Computed values

Within DFT-r2SCAN, Mn₂RhH [I4̄m2, No. 119] is found to have a net magnetic moment μ of 0.00 μB per atom. Within DFT-r2SCAN, LaPd₂Al₃ [P6/mmm, No. 191] is found to have a bulk resistivity at room temperature of 15.6 μΩ cm. Within rev-vdW-DF2, BeHfF₆ [P1, No. 1] is found to have a theoretical density of 5.52 g/cc and a signed distance to the hull of all other phases (positive above) of 73 meV per atom. yttrium fluoroselenide (YSeF) [P4/nmm, No. 129] was studied in DFT-r2SCAN, where its ΔHf equals -3.19 eV per atom. Within r²SCAN+rVV10, LuAgTe₂ [P3m1, No. 156] is found to have a mean atomic volume of 30.3 Å3/atom. Within DFT-r2SCAN, double perovskite Ca₂GaTaO₆ is found to have a ΔHf of -3.05 eV per atom. Within r²SCAN+D4, zirconium tritelluride (ZrTe₃) [P2₁/m, No. 11] is found to have a bandwidth of hyperbolic dispersion of 0.25 eV, a CIELAB chroma of 3, a L* colour parameter of 67, an a* (redness/greenness) of 3, a yellowness (b*) of 1 and a minimum principal-axis plasma energy ħω_p,min of 0.67 eV. TiRuTe [F4̄3m, No. 216] was studied in DFT-PBEsol, where its theoretical smallest direct gap equals 1.34 eV. PdAu₄ [I4/m, No. 87] was studied in DFT-r2SCAN, where its net magnetic moment μ equals 0.00 μB per atom. ScTa₃C₄ [Pm3̄m, No. 221] was studied in DFT-r2SCAN, where its rms Fermi velocity equals 8.41 10⁵ m/s. Within DFT-r2SCAN, Na₄HgAs₂ [R3̄m, No. 166] is found to have a high-frequency dielectric constant ε∞ of 5.84. alpha-CsPbI3 [Pm-3m] was studied in DFT-r2SCAN, where its net magnetic moment μ equals 0.00 μB per atom. Within DFT-r2SCAN, LaZn₃P₃ [P6₃/mmc, No. 194] is found to have a net magnetic moment μ of 0.00 μB per atom. Within optB86b-vdW, Tl₂HgF₂ [I4/mmm, No. 139] is found to have a ΔHf of -1.41 eV per atom. Li₄Zn(CN₂)C [P6̄m2, No. 187] (element: C) was studied in DFT-r2SCAN, where its average screening-induced shift of the carbon 1s level equals -0.48 eV. Within r²SCAN+D4, NbTe₄I [C2/c, No. 15] is found to have a ΔHf of -0.39 eV per atom.